Calculated properties

Formula; System; Functional; Remark; Harmonic wavenumber [cm-1]
alpha-cristobalite SiO2 (101) surface carrying 4.9 × 10¹⁴ single silanols/cm²; "band of the Si-O stretch of O bonded to Hf and Si (mixed with the Hf-O stretch of O bonded to Hf and Si; one mode per cell) at the reacting site before the step O-HfBr3* + H → O-HfBr2* + HBr (earlier: HfBr4 binds at O-H and loses Br as HBr), 1.6 nm² surface cell"; PBEsol; such values missed their lab check in r2SCAN+rVV10; 1004